r2SCAN meta-GGA gives interstitially incorporated Mo in amorphous Na₂Si₂O₅ (EF halfway between the valence and conduction band edges) (remark: not checked against measurements; a learned potential made the glass; a higher charge may be more stable) a stable charge state q of 2 e.

r2SCAN+rVV10 predicts that an F atom (in F4W; bonded to W; F-W 1.85 Å) of the adsorbed product of the step WF5* → WF4* + F* (earlier: WF6 dissociates at its bond to F) on pristine monoclinic HfO₂(1̄11) (coverage = 0.76/nm2) (remark: the product may have lower forms) has a vertical distance above the highest heavy atom of the adsorbate-free surface of 3.0 Å.

harmonic transition-state theory on RPBE//rev-vdW-DF2 predicts that the Si₂H₆* → 2 SiH₃* reaction on silicon-terminated NbSi₂(101̄2) carrying a 7.8 nm⁻² CH₃O precoverage (simulation cell of 1.53 nm² in the surface plane) (remark: the surface itself rearranges; the layer rearranges into a higher form than its reference, and a lower one may exist; the barrier may be too low, as DFT didn't follow the whole path) has a lg(k_rev/s⁻¹) at 300 °C, site-normalised, unit coverages of -5.6.

harmonic transition-state theory on r2SCAN+rVV10//rev-vdW-DF2 predicts that the reaction Ir(hfac)(CO)2* → Ir(CO)2* + hfac* on Ir(111) precovered with 6.2 CH3 per nm² (1.61 nm² cell, hfac: hexafluoroacetylacetonate) (remark: the same calculation in rev-vdW-DF2 missed its lab check on clean surfaces' barriers; the barrier may be too high, as the path starts above the reactants' lowest state; may be too fast, as any rise to the separated fragments isn't counted) has a log₁₀ of the forward rate constant kf (s⁻¹) at 200 °C of -7.0, a log₁₀ of the forward rate constant kf (s⁻¹) at 300 °C of -3.5, a log₁₀ of the forward rate constant kf (s⁻¹) at 400 °C of -1.1 and a base-10 logarithm of the reaction probability per incident gas molecule at 300 °C, if not blocked by the layer of -2.0.